Computed values

crystal	system	method	remark	result
OH-terminated amorphous SiO2 (4.1 OH nm⁻²)	reaction O-H* + MoCl5 → O-MoCl4* + HCl at a full inhibitor layer of trimethoxy(phenyl)silane (bound by SiPh(OMe)3 + H* → SiC8H11O2* + CH4O; 2.1 per nm²), 1.45 nm² cell, gas at 10 Pa	transition-state theory on HSE06-D3(BJ)//r2SCAN+rVV10	not checked against measurements; an unconfirmed saddle; one patch of a glass that a learned potential made; the slab has a lower form; with estimated vibrations	Arrhenius activation energy of the reaction from the adsorbed state (400 °C) 0.87 eV; log10 of the rate constant of the reaction from the adsorbed state in s⁻¹ (400 °C) 5.3; log10 of the reaction probability per collision (400 °C) -6.3
glassy InGaZnO4	O atom (neighbours Ga at 1.87 Å (which has 4 O), Zn at 1.94 Å (5 O), Zn at 2.07 Å (4 O)), defect-free, quenched sample 5	r2SCAN meta-GGA	not checked against measurements; a learned potential made the glass	initial-state O 1s binding-energy shift (relative to its element's mean in the defect-free film) -0.57 eV
Ru(0001) at a terrace loading of 1.0 Cl/nm²	etch step *RuO3 + *Cl → RuO3Cl(g) (the Ru is an adatom, and takes Cl from the terrace), 1.01 nm² cell	RPBE//r2SCAN+rVV10	not checked against measurements; a higher saddle may lie on the way; a lower path may exist; the open-shell product is less sure	overall barrier (largest rise from any state to a later one, desorption included) 4.31 eV
bare a-HfO2 slab	etch step *HfBr3 + HBr(g) → *HfBr3-Br + H (on 1 O) (HBr splitting its H-Br bond; once the site has reacted with 3 HBr), 1.19 nm² cell	ωB97M-V//r2SCAN+rVV10	not checked against measurements; a surface atom is also pulled from its site; one patch of a glass that a learned potential made; other bonds change too; the product isn't quite the equation's	reaction energy (from the separated reactants to the product) -1.50 eV
(2×1)-reconstructed Si(100) carrying one F on every dimer atom	etch step (*Si)2(*SiF)SiF + HF(g) → (*Si)2SiF2 + *SiHF (HF breaking the Si-Si dimer bond), 1.18 nm² cell	rev-vdW-DF2//r2SCAN+rVV10	r2SCAN+rVV10 missed its lab check on barriers	activation barrier (from the adsorbed state) 1.35 eV; transition-state energy (relative to the separated reactants) 1.11 eV; reverse barrier 2.58 eV; overall barrier (largest rise from any state to a later one) 1.35 eV
formation of GeHF2(GeH3) and H2 from HF and GeH2F(GeH3) in aqueous solution	undissociated molecules at 1 mol/L in pure water, no explicit solvent	DLPNO-CCSD(T)/CBS//B3LYP-D4 plus ωB97M-V/SMD solvation	checked against only a few measurements; the continuum hydrates HF too weakly	Gibbs energy of reaction at 25 °C -37.2 kJ/mol